First-principles data

Within scalar-relativistic MP2, a pair of neutral Be and Pt atoms in vacuum (unrestricted formalism, lowest electronic state obtained) (remark: unlike r2SCAN's) is found to have a net number of unpaired spins at a separation of 0.25 Å of 0.00.

Within scalar-relativistic r²SCAN, a pair of neutral Na and Cr atoms in vacuum (unrestricted formalism, lowest electronic state obtained) is found to have a net number of unpaired spins at a separation of 1.6 Å of 5, a net number of unpaired spins at a separation of 1.8 Å of 5 and a net number of unpaired spins at a separation of 2 Å of 5.

Within scalar-relativistic r²SCAN, an isolated pair of neutral Ar and Rh atoms (lowest electronic state found, spin-unrestricted) (remark: spin-contaminated, so the true ground state's may differ) is found to have a net number of unpaired spins at a separation of 2.4 Å of 1.

Within scalar-relativistic Hartree-Fock, an isolated pair of neutral Ni and Hf atoms (lowest electronic state found, spin-unrestricted) (remark: unlike r2SCAN's) is found to have a net number of unpaired spins at a separation of 1.6 Å of 0.00 and a net number of unpaired spins at a separation of 1.8 Å of 0.00.

a pair of neutral Tc and Pd atoms in vacuum (unrestricted formalism, lowest electronic state obtained) was studied in scalar-relativistic r²SCAN, where its net number of unpaired spins at a separation of 0.8 Å equals 3, its net number of unpaired spins at a separation of 0.9 Å equals 3, its net number of unpaired spins at a separation of 1 Å equals 3, its net number of unpaired spins at a separation of 1.1 Å equals 1, its net number of unpaired spins at a separation of 1.2 Å equals 1 and its net number of unpaired spins at a separation of 1.3 Å equals 1.

Within scalar-relativistic r²SCAN, a pair of neutral P and Te atoms in vacuum (unrestricted formalism, lowest electronic state obtained) is found to have a net number of unpaired spins at a separation of 2.2 Å of 1.

a pair of neutral Ag and Cs atoms in vacuum (unrestricted formalism, lowest electronic state obtained) was studied in scalar-relativistic PBE0 (remark: unlike r2SCAN's), where its net number of unpaired spins at a separation of 0.6 Å equals 4.

a pair of neutral S and Nb atoms in vacuum (unrestricted formalism, lowest electronic state obtained) was studied in scalar-relativistic r²SCAN (remark: spin-contaminated, so the true ground state's may differ), where its net number of unpaired spins at a separation of 1.2 Å equals 1.

Within scalar-relativistic PBE0, an isolated pair of neutral Li and Cs atoms (lowest electronic state found, spin-unrestricted) (remark: unlike r2SCAN's) is found to have a net number of unpaired spins at a separation of 0.4 Å of 0.00, a net number of unpaired spins at a separation of 1.1 Å of 0.00, a net number of unpaired spins at a separation of 1.2 Å of 0.00, a net number of unpaired spins at a separation of 1.3 Å of 0.00, a net number of unpaired spins at a separation of 1.4 Å of 0.00 and a net number of unpaired spins at a separation of 1.5 Å of 0.00.

a pair of neutral K and Sb atoms in vacuum (unrestricted formalism, lowest electronic state obtained) was studied in scalar-relativistic Hartree-Fock (remark: unlike r2SCAN's), where its net number of unpaired spins at a separation of 0.25 Å equals 2 and its net number of unpaired spins at a separation of 2.2 Å equals 2.

an isolated pair of neutral Zn and Sn atoms (lowest electronic state found, spin-unrestricted) was studied in scalar-relativistic r²SCAN, where its net number of unpaired spins at a separation of 0.8 Å equals 0.00, its net number of unpaired spins at a separation of 0.9 Å equals 0.00, its net number of unpaired spins at a separation of 1 Å equals 2, its net number of unpaired spins at a separation of 1.1 Å equals 2, its net number of unpaired spins at a separation of 1.2 Å equals 2 and its net number of unpaired spins at a separation of 1.3 Å equals 2.

an isolated pair of neutral Ga and Cd atoms (lowest electronic state found, spin-unrestricted) was studied in scalar-relativistic r²SCAN, where its net number of unpaired spins at a separation of 0.3 Å equals 1, its net number of unpaired spins at a separation of 0.35 Å equals 1, its net number of unpaired spins at a separation of 0.4 Å equals 1, its net number of unpaired spins at a separation of 0.45 Å equals 1, its net number of unpaired spins at a separation of 0.5 Å equals 1 and its net number of unpaired spins at a separation of 0.6 Å equals 1.

a pair of neutral Ga and W atoms in vacuum (unrestricted formalism, lowest electronic state obtained) was studied in scalar-relativistic r²SCAN, where its net number of unpaired spins at a separation of 0.8 Å equals 1, its net number of unpaired spins at a separation of 0.9 Å equals 1, its net number of unpaired spins at a separation of 1 Å equals 1, its net number of unpaired spins at a separation of 1.1 Å equals 3, its net number of unpaired spins at a separation of 1.2 Å equals 3 and its net number of unpaired spins at a separation of 1.3 Å equals 3.

a pair of neutral Li and Cl atoms in vacuum (unrestricted formalism, lowest electronic state obtained) was studied in scalar-relativistic r²SCAN, where its net number of unpaired spins at a separation of 0.8 Å equals 0.00, its net number of unpaired spins at a separation of 0.9 Å equals 0.00, its net number of unpaired spins at a separation of 1 Å equals 0.00, its net number of unpaired spins at a separation of 1.1 Å equals 0.00, its net number of unpaired spins at a separation of 1.2 Å equals 0.00 and its net number of unpaired spins at a separation of 1.3 Å equals 0.00.

a pair of neutral Ne and Cl atoms in vacuum (unrestricted formalism, lowest electronic state obtained) was studied in scalar-relativistic r²SCAN, where its net number of unpaired spins at a separation of 1.8 Å equals 1, its net number of unpaired spins at a separation of 2 Å equals 1, its net number of unpaired spins at a separation of 2.2 Å equals 1, its net number of unpaired spins at a separation of 2.4 Å equals 1, its net number of unpaired spins at a separation of 2.6 Å equals 1 and its net number of unpaired spins at a separation of 2.8 Å equals 1.

Within scalar-relativistic r²SCAN, a pair of neutral N and Ca atoms in vacuum (unrestricted formalism, lowest electronic state obtained) is found to have a net number of unpaired spins at a separation of 0.9 Å of 1, a net number of unpaired spins at a separation of 1 Å of 1, a net number of unpaired spins at a separation of 1.1 Å of 1, a net number of unpaired spins at a separation of 1.2 Å of 1, a net number of unpaired spins at a separation of 1.3 Å of 1 and a net number of unpaired spins at a separation of 1.4 Å of 1.